crystal; symmetry; case; observed; theory; remark; result
rutile MgF2; -; +3% biaxial strain in the (110) plane, other dimensions held; unstrained MgF2 (P42/mnm): static permittivity = 5.5; r2SCAN meta-GGA; -; εs 6
PdCo6Au2In3; P3m1; -; -; r2SCAN meta-GGA; -; "D(E) averaged from about 0.4 eV below to about 0.4 eV above EF 0.620 states/eV per atom; degree of spin polarisation around EF -55.34 %; maximum site-projected spin moment 2.134 μ_B"
MgCd5SeTe5; P3m1; -; -; DFT (PBEsol); -; calculated direct gap Eg,dir 0.693 eV
TaWMoN3; R3; -; -; vdW-DF2; doubtful: it includes the strain energy of another functional's geometry; formation enthalpy -0.6 eV/atom
CdZnSnO4; Pmma; -2% uniaxial strain along [001]; -; MACE-MPA-0 (machine-learned potential); -; "strain energy per atom 1.714 meV/atom; applied uniaxial stress (σ > 0 for tension) -2.054 GPa"
cubic perovskite SrNbO3; Pm-3m; at 15 GPa; -; optB86b-vdW; -; D(E) averaged from about 0.2 eV below to about 0.2 eV above EF 0.225 states/eV per atom
V4Cr; R-3m; -1% uniaxial strain along [0001]; -; DFT (PBEsol); -; volume per atom 13 Å³ per atom
PtRhNi; P3m1; -; -; AM05; -; total magnetic moment per atom 0.5 μB per atom
RuCo2AgCu4; R-3m; -; -; PBEsol+DMFT; -; "largest persistent d-electron local moment in the paramagnet 1.380 μ_B; largest unscreened (instantaneous) d-shell local moment 1.768 μ_B; quasiparticle mass enhancement 3.710"
In4GaB2P7; Imm2; -; -; HSEsol; -; calculated direct gap Eg,dir 0.893 eV
Cd4IrAuIn2; P-6m2; -; -; r2SCAN meta-GGA; -; formation enthalpy -0.1 eV/atom
Fe7Ni2; P-3m1; +1.2% biaxial strain in the (0001) plane; -; MEAM (force field); -; "strain energy per atom 3.706 meV/atom; average in-plane stress (σxx + σyy)/2 (tensile > 0) 4.161 GPa"